At the r²SCAN-L level, Ba1 Mn2 Sn2 (space group I4/mmm) shows a mean atomic volume of 26.1 Å^3/atom.
At the SOGGA level, Mo1 Ni1 Si1 (space group Imma) (on the lattice of MoNiGa) shows an electronic DOS in a window of about ±0.2 eV centered on the Fermi energy of 0.681 states/eV per atom.
At the DFT-PBEsol level, Mn1 S1 Te1 (space group F-43m) shows a mean atomic volume of 18.4 Å^3/atom.
At the DFT (LDA) level, half-Heusler LiCaP shows a compression modulus of 47 GPa.
According to DFT-PBEsol, Co2 Nb1 Rh1 (space group P4/mmm) has a ρ_0λ averaged over transport directions of 9.092 10⁻¹⁶ Ω m², a basal-plane resistivity scaling figure of merit (ρ_0λ) of 9.313 10⁻¹⁶ Ω m², a c-axis resistivity–mean free path product of 8.679 10⁻¹⁶ Ω m², a Poisson's ratio (Hill) of 0.264, an aggregate compressional wave velocity V_P of 6.696 km/s and a transverse sound velocity v_t of the polycrystalline aggregate of 3.791 km/s.
According to DFT (LDA), CaZnSi (space group P4/nmm) has a min. optical phonon freq. at Γ (imag. as negative) of 114.7 cm-1.
At the rSCAN level, ordered Hf0.5Ti0.5Zn (space group Fm-3m) shows a heat of formation of -0.22 eV per atom.
At the optB88-vdW level, C1 Mo2 N3 Nb2 (space group Pmm2) shows an electronic DOS in a window of about ±0.2 eV centered on the Fermi energy of 0.274 states/eV per atom.
According to DFT-r2SCAN, ordered Ba0.5Ca0.5PdAl2 (space group Amm2) has a mean atomic volume of 22.6 Å^3/atom.
According to AM05, Cu2HgSiSeTe3 (space group Cm) (-2.4% uniaxial strain along [100]) (remark: doubtful: the gap is so narrow that the bands may be crossed or inverted) has a computed band-gap energy of 0.09 eV.
At the v2-sregTM level, K2NiF4-type Ca2SiO4 (space group I4/mmm) (+0.8% uniaxial strain along [110]) shows a computed lowest direct bandgap of 5.185 eV.
At the HISS level, Ag1 Se3 Sr1 Y1 (space group Cmcm) shows a computed band-gap energy of 2.56 eV.